First-principles data

| formula | space group | functional | result |
|---|---|---|---|
| monoclinic LaRuSn | C2/m, monoclinic | DFT (r2SCAN) | states at the Fermi level per eV per atom of its element (La 5d) 0.20; states at the Fermi level per eV per atom of its element (La 4f) 0.051; states at the Fermi level per eV per atom of its element (Ru 4d) 0.54; states at the Fermi level per eV per atom of its element (Sn 5s) 0.028; states at the Fermi level per eV per atom of its element (Sn 5p) 0.24 |
| Ca3Al5 | Cmcm | DFT (r2SCAN) | states at the Fermi level per eV per atom of its element (Ca 3d) 0.25; states at the Fermi level per eV per atom of its element (Al 3p) 0.25 |
| RuPdCuGe | F-43m | DFT (r2SCAN) | states at the Fermi level per eV per atom of its element (Ru 4d) 1.00; states at the Fermi level per eV per atom of its element (Pd 4d) 0.24; states at the Fermi level per eV per atom of its element (Cu 3d) 0.17; states at the Fermi level per eV per atom of its element (Ge 4s) 0.016; states at the Fermi level per eV per atom of its element (Ge 4p) 0.11 |
| Ba2RhPt3Bi4 | P-4m2 | r²SCAN+rVV10 | states at the Fermi level per eV per atom of its element (Ba 5d) 0.53; states at the Fermi level per eV per atom of its element (Rh 4d) 1.08; states at the Fermi level per eV per atom of its element (Pt 5d) 0.37; states at the Fermi level per eV per atom of its element (Bi 6s) 0.058; states at the Fermi level per eV per atom of its element (Bi 6p) 0.51 |
| hexagonal Ba<sub>2</sub>Pd<sub>6</sub>As<sub>3</sub> | P-62m, hexagonal | DFT (r2SCAN) | states at the Fermi level per eV per atom of its element (Ba 5d) 0.16; states at the Fermi level per eV per atom of its element (Pd 4d) 0.19; states at the Fermi level per eV per atom of its element (As 4s) 0.018; states at the Fermi level per eV per atom of its element (As 4p) 0.26 |
| cubic HfNi<sub>2</sub>Zn | Fm-3m, cubic | DFT (r2SCAN) | states at the Fermi level per eV per atom of its element (Hf 5d) 0.71; states at the Fermi level per eV per atom of its element (Ni 3d) 0.54; states at the Fermi level per eV per atom of its element (Zn 3d) 0.011 |
| orthorhombic Hf<sub>3</sub>Co<sub>4</sub>P<sub>4</sub> | Immm, orthorhombic | DFT (r2SCAN) | states at the Fermi level per eV per atom of its element (Hf 5d) 0.23; states at the Fermi level per eV per atom of its element (Co 3d) 0.38; states at the Fermi level per eV per atom of its element (P 3p) 0.067 |
| cubic NbVZn<sub>4</sub> | F-43m, cubic | DFT (r2SCAN) | states at the Fermi level per eV per atom of its element (Nb 4d) 1.80; states at the Fermi level per eV per atom of its element (V 3d) 1.68; states at the Fermi level per eV per atom of its element (Zn 3d) 0.020 |
| tetragonal ScCrPd<sub>6</sub> | P4/mmm, tetragonal | DFT (r2SCAN) | states at the Fermi level per eV per atom of its element (Sc 3d) 0.32; states at the Fermi level per eV per atom of its element (Cr 3d) 1.60; states at the Fermi level per eV per atom of its element (Pd 4d) 0.71 |
| La6NiAg | I4/mmm | DFT (r2SCAN) | states at the Fermi level per eV per atom of its element (La 5d) 1.03; states at the Fermi level per eV per atom of its element (La 4f) 0.12; states at the Fermi level per eV per atom of its element (Ni 3d) 0.72; states at the Fermi level per eV per atom of its element (Ag 4d) 0.077 |
| hexagonal Y<sub>3</sub>Mg<sub>3</sub>Pd<sub>2</sub>Ga | P-62m, hexagonal | DFT (r2SCAN) | states at the Fermi level per eV per atom of its element (Y 4d) 1.14; states at the Fermi level per eV per atom of its element (Pd 4d) 0.15; states at the Fermi level per eV per atom of its element (Ga 4s) 0.026; states at the Fermi level per eV per atom of its element (Ga 4p) 0.84 |
| tetragonal TiCuGaSi | P4/nmm, tetragonal | DFT (r2SCAN) | states at the Fermi level per eV per atom of its element (Ti 3d) 1.28; states at the Fermi level per eV per atom of its element (Cu 3d) 0.14; states at the Fermi level per eV per atom of its element (Ga 4s) 0.032; states at the Fermi level per eV per atom of its element (Ga 4p) 0.27; states at the Fermi level per eV per atom of its element (Si 3p) 0.15 |
| monoclinic NbSe<sub>2</sub>S | P2<sub>1</sub>/m, monoclinic | r²SCAN+rVV10 | states at the Fermi level per eV per atom of its element (Nb 4d) 0.57; states at the Fermi level per eV per atom of its element (Se 4p) 0.22; states at the Fermi level per eV per atom of its element (S 3p) 0.088 |
| tetragonal ZrCrP | I4/mmm, tetragonal | DFT (r2SCAN) | states at the Fermi level per eV per atom of its element (Zr 4d) 0.91; states at the Fermi level per eV per atom of its element (Cr 3d) 0.69; states at the Fermi level per eV per atom of its element (P 3p) 0.082 |
| orthorhombic Sr<sub>3</sub>LaTi<sub>4</sub>O<sub>12</sub> | Amm2, orthorhombic | r²SCAN+U | states at the Fermi level per eV per atom of its element (Sr 4d) 0.015; states at the Fermi level per eV per atom of its element (La 5d) 0.028; states at the Fermi level per eV per atom of its element (La 4f) 0.037; states at the Fermi level per eV per atom of its element (Ti 3d) 0.66; states at the Fermi level per eV per atom of its element (O 2p) 0.017 |
| orthorhombic CuInZrTe<sub>3</sub> | Pnma, orthorhombic | r²SCAN+rVV10 | states at the Fermi level per eV per atom of its element (Cu 3d) 0.006; states at the Fermi level per eV per atom of its element (In 5s) 0.009; states at the Fermi level per eV per atom of its element (In 5p) 0.004; states at the Fermi level per eV per atom of its element (Zr 4d) 0.083; states at the Fermi level per eV per atom of its element (Te 5s) 0.001; states at the Fermi level per eV per atom of its element (Te 5p) 0.012 |